| formula | system | method | remark | result |
|---|---|---|---|---|
| free-standing wurtzite (P6_3mc) GaN(0001) slab with 7 cation layers | 2×2 cell, with 3 × (OH⁻ added on the positive face and H⁺ added on the negative face), doped with 1 In for Ga per 35 Å² cell, dopants in the outermost cation layer at the polarization's negative face | one-shot HSE06 on r2SCAN+rVV10 orbitals and geometries | not checked against measurements; sensitive to the arrangement of H; the k-mesh can miss a band edge | IP of the P+ surface 5.69 eV; IP on the negative side of the polarization 4.70 eV; electron affinity (EA) on the face with positive polarisation charge 2.70 eV; χ (P⁻ surface) 1.72 eV; calculated energy gap (counting any surface states) 3.0 eV |
| slab model of the antipolar orthorhombic Pbca Hf0.5Zr0.5O2 (001) surface (free-standing, 6 cation layers) | indexed on a 10.0 × 5.2 × 5.1 Å cell, Hf and Zr in alternate planes, bare, doped with 2 Gd for Hf and 1 O vacancy per 53 Å² cell, dopants in the middle layers | one-shot HSE06 on r2SCAN+rVV10 orbitals and geometries | not checked against measurements; the doped film is only metastable; the k-mesh can miss a band edge; 4f levels left out | surface ionization potential on the side where the vacuum level lies higher 7.81 eV; ionization energy of the surface with the lower vacuum level 7.31 eV; electron affinity (E_vac − E_C), higher-E_vac face 2.80 eV; electron affinity relative to the lower of the film's two vacuum levels 2.30 eV; calculated energy gap (counting any surface states) 5.0 eV |
| GaN (110) slab, free-standing, with 10 cation monolayers, taken from bulk zinc blende (F-43m) GaN | indexed on a 4.5 × 4.5 × 4.5 Å cell, 2×2 cell, with 6 H2O taken up on each face per 57 Å² cell | one-shot HSE06 on r2SCAN+rVV10 orbitals and geometries | not checked against measurements; some molecules are loosely bound and turn easily; sensitive to the arrangement of H; the k-mesh can miss a band edge | E_vac − E_VBM averaged over both surfaces 5.79 eV; EA (average of both surfaces) 2.55 eV; calculated energy gap (counting any surface states) 3.2 eV |
| isolated TiO2(101) slab of 6 cation layers cleaved from bulk anatase (I41/amd) | 2×1 cell, bare, doped with 1 Zn for Ti and 1 O vacancy per 39 Å² cell, dopants in the middle layers | one-shot HSE06 on r2SCAN+rVV10 orbitals and geometries | not checked against measurements; the k-mesh can miss a band edge | surface ionization potential on the side where the vacuum level lies higher 8.43 eV; ionization energy of the surface with the lower vacuum level 8.34 eV |
| free-standing Hf0.5Zr0.5O2 slab (parent phase: tetragonal P42/nmc, orientation: (112), cation layers: 8) | indexed on a 3.6 × 3.6 × 5.2 Å cell, Hf and Zr in alternate planes, with 3 HCl taken up on each face per 37 Å² cell | one-shot HSE06 on r2SCAN+rVV10 orbitals and geometries | not checked against measurements; it may have no barrier to the lower form; sensitive to the arrangement of H; only metastable; the k-mesh can miss a band edge | surface ionization potential on the side where the vacuum level lies higher 8.75 eV; ionization energy of the surface with the lower vacuum level 8.60 eV; electron affinity (E_vac − E_C), higher-E_vac face 3.88 eV; electron affinity relative to the lower of the film's two vacuum levels 3.73 eV |
| free-standing (001) slab of polar orthorhombic (Pca21) ZrO2 with 6 cation layers | polar axis c, 1×2 cell, with 2 × (OH⁻ added on the positive face and H⁺ added on the negative face), doped with 1 Ca for Zr and 1 O vacancy per 53 Å² cell, dopants in the outermost cation layer at the polarization's negative face | r2SCAN+rVV10 | not checked against measurements; includes a lasting rearrangement of the host; sensitive to the arrangement of H; the k-mesh can miss a band edge | IP of the P+ surface 6.56 eV; IP on the negative side of the polarization 6.54 eV; electron affinity (EA) on the face with positive polarisation charge 2.66 eV; χ (P⁻ surface) 2.64 eV; calculated energy gap (counting any surface states) 3.9 eV |
| freestanding (001)-oriented monoclinic HfO2 (P21/c) thin film with a thickness of 6 cation layers | 2×1 cell, bare, doped with 1 Mg for Hf and 1 O vacancy per 53 Å² cell, dopants in the second cation layer | r2SCAN+rVV10 | not checked against measurements; the k-mesh can miss a band edge | ionization potential (IP) at the face nearest the dopants 7.96 eV; ionization energy at the surface far from the dopants 7.42 eV; electron affinity of the surface near the dopants 3.78 eV; far-side electron affinity 3.24 eV; calculated energy gap (counting any surface states) 4.2 eV |
| free-standing wurtzite (P6_3mc) ZnO(10-10) slab with 6 cation layers | 2×1 cell, bare, doped with 1 Be for Zn per 34 Å² cell, dopants in the second cation layer | one-shot HSE06 on r2SCAN+rVV10 orbitals and geometries | not checked against measurements; the k-mesh can miss a band edge | ionization potential (IP) at the face nearest the dopants 7.06 eV; ionization energy at the surface far from the dopants 7.00 eV; electron affinity of the surface near the dopants 4.55 eV; far-side electron affinity 4.49 eV; calculated energy gap (counting any surface states) 2.5 eV |
| free-standing wurtzite (P6_3mc) AlN(10-10) slab with 6 cation layers | 3×2 cell, bare, doped with 1 Ga for Al per 92 Å² cell, dopants in the middle layers | r2SCAN+rVV10 | not checked against measurements; the k-mesh can miss a band edge | E_vac − E_VBM averaged over both surfaces 5.85 eV; EA (average of both surfaces) 2.64 eV; calculated energy gap (counting any surface states) 3.2 eV |
| free-standing wurtzite (P6_3mc) AlN(0001) slab with 7 cation layers | 2×2 cell, with 3 × (OH⁻ added on the positive face and H⁺ added on the negative face), doped with 1 Sc for Al per 33 Å² cell, dopants in the outermost cation layer at the polarization's negative face | r2SCAN+rVV10 | not checked against measurements; sensitive to the arrangement of H; the k-mesh can miss a band edge | IP of the P+ surface 5.37 eV; IP on the negative side of the polarization 3.60 eV; electron affinity (EA) on the face with positive polarisation charge 2.55 eV; χ (P⁻ surface) 0.78 eV; calculated energy gap (counting any surface states) 2.8 eV |
| isolated TiO2(101) slab of 6 cation layers cleaved from bulk anatase (I41/amd) | 2×1 cell, bare, doped with 2 Al for Ti and 1 O vacancy per 39 Å² cell, dopants in the middle layers | r2SCAN+rVV10 | not checked against measurements; the k-mesh can miss a band edge | surface ionization potential on the side where the vacuum level lies higher 7.79 eV; ionization energy of the surface with the lower vacuum level 7.63 eV; electron affinity (E_vac − E_C), higher-E_vac face 5.07 eV; electron affinity relative to the lower of the film's two vacuum levels 4.91 eV; calculated energy gap (counting any surface states) 2.7 eV |
| free-standing wurtzite (P6_3mc) AlN(0001) slab with 2 cation layers | 2×2 cell, with 3 × (OH⁻ added on the positive face and H⁺ added on the negative face) per 33 Å² cell | r2SCAN+rVV10 | the same calculation in HSE06 missed its lab check; it may have no barrier to the lower form; sensitive to the arrangement of H; only metastable; the k-mesh can miss a band edge | ionization energy from the bulk VBM at the positive polar surface 6.97 eV; ionization energy (IE) from the bulk VBM at the face with negative polarization charge 4.84 eV |
| free-standing rutile (P42/mnm) GeO2(110) slab with 4 cation layers | 2×1 cell, with 1 × (O replaced by 2 F) on each face per 36 Å² cell | one-shot HSE06 on r2SCAN+rVV10 orbitals and geometries | not checked against measurements; the k-mesh can miss a band edge | E_vac − E_VBM averaged over both surfaces 9.94 eV; EA (average of both surfaces) 6.20 eV; calculated energy gap (counting any surface states) 3.8 eV |
| a free-standing (110) film of 6 cation layers cut from rutile (P42/mnm) TiO2 | 2×1 cell, bare, doped with 2 Lu for Ti and 1 O vacancy per 38 Å² cell, dopants in the outermost cation layer | r2SCAN+rVV10 | not checked against measurements; the k-mesh can miss a band edge; 4f levels left out | ionization potential (IP) at the face nearest the dopants 7.05 eV; ionization energy at the surface far from the dopants 7.59 eV; electron affinity of the surface near the dopants 4.77 eV; far-side electron affinity 5.31 eV; calculated energy gap (counting any surface states) 2.3 eV |
| a free-standing (0001) film of 7 cation layers cut from wurtzite (P63mc) ZnO | 2×2 cell, with 2 × (OH⁻ added on the positive face and H⁺ added on the negative face), doped with 1 Ga for Zn and 1 N for O per 36 Å² cell, dopants in the middle layers | r2SCAN+rVV10 | not checked against measurements; sensitive to the arrangement of H; the k-mesh can miss a band edge | IP of the P+ surface 3.86 eV; IP on the negative side of the polarization 4.51 eV; electron affinity (EA) on the face with positive polarisation charge 2.85 eV; χ (P⁻ surface) 3.49 eV; calculated energy gap (counting any surface states) 1.0 eV |